Sc8PdIn3 in P63mc by r²SCAN -> volume 22.5 Å³/atom
trigonal RbSrAcCl6 in P-31c by r²SCAN+rVV10 -> field gradient Vzz (Rb) 1.73 ×10²¹ V/m², field gradient's asymmetry (Rb) 0.00, quadrupole coupling size (Rb) 5.60 MHz, highest NQR line (Rb) 2.80 MHz, field gradient Vzz (Sr) 1.95 ×10²¹ V/m², field gradient's asymmetry (Sr) 0.00
orthorhombic NaCrTiO4 in Imma by r²SCAN+U -> net moment 0.00 μB/atom
CaMgCuGe2 in I-4m2 by r²SCAN -> plasma frequency 4.50 eV, rms Fermi velocity 8.56 ×10⁵ m/s, resistivity times mean free path 21.3 ×10⁻¹⁶ Ω m², lowest plasma frequency 3.92 eV, highest plasma frequency 4.76 eV, resistivity times mean free path along best axis 19.6 ×10⁻¹⁶ Ω m²
Ag2ZnGa in P4/mmm by r²SCAN -> interband ε2 (3 eV) 8.3, interband ε2 (5 eV) 2.7
tetragonal Pd7ZnSb2As2 in I4/mmm by r²SCAN -> mean Bader charge (Pd) -0.25 e, mean Bader charge (Zn) 0.56 e, mean Bader charge (Sb) 0.42 e, mean Bader charge (As) 0.17 e
tetragonal Y2Ir3CuGa4 in P-4m2 by r²SCAN -> electrons per atom (filled shells, Ga 4s) 1.1, band centre from the Fermi level (filled shells, Ga 4s) -7.24 eV, electrons per atom (filled shells, Ga 4p) 2.3, band centre from the Fermi level (filled shells, Ga 4p) -3.62 eV
orthorhombic SrLaAuSe2S in Cmcm by HSE -> calculated band gap 2.09 eV
tetragonal SrSc4Ag5 in P4/mmm by r²SCAN -> width of hyperbolic range 0.00 eV, mean interband ε2 from 800 to 2500 nm 22
hexagonal SrAg6In4 in P-6 by r²SCAN -> colour CIELAB (L*) 85, colour CIELAB (a*) 8, colour CIELAB (b*) 2, colour CIELAB (C*) 8
monoclinic Na3NpV2S6 in C2/m by r²SCAN -> hole mass (at 7° from a) 2.1 m_e, hole mass (at 7° from the normal to the ab plane) 3.5 m_e, hole mass (along b) 44 m_e
trigonal BaTmPuO6 in P-31c by r²SCAN -> energy of formation -3.07 eV/atom